DFT results

Compound; Case; Functional; Spin magnetic moment within the atom-centered spheres of the GeH2 at 248.9 fs into the trajectory [Bohr magnetons]; Spin magnetic moment within the atom-centered spheres of the GeH2 at 304.2 fs into the trajectory [Bohr magnetons]; Spin magnetic moment within the atom-centered spheres of the GeH2 at 359.31 fs into the trajectory [Bohr magnetons]
Si0.5Ge0.5(100)(2×1) with one H at each end of every dimer, after taking up 2.4 × 10¹⁴ HCl/cm²; recoil ejection of GeH2 from the surface, 5.174 eV center-of-mass recoil of GeH2 along the outward normal, with its Ge atom 3.11 Å below the highest atom and 2 Ge-Ge bonds to the substrate, cell area 1.22 nm², T = 0 K, one trajectory; r2SCAN molecular dynamics; 0.00; 0.00; 0.00